With PET-MAD-S 1.6 (machine-learned potential), we obtain for TlAlS2 (I-4m2) a mean lattice thermal conductivity at 300 K of 2.675 W/(m K), a lattice thermal conductivity across the c axis at 300 K of 3.764 W/(m K), a lattice thermal conductivity along the c axis at 300 K of 0.498 W/(m K) and a mean lattice thermal conductivity at 300 K with a single isotope of each element of 2.694 W/(m K).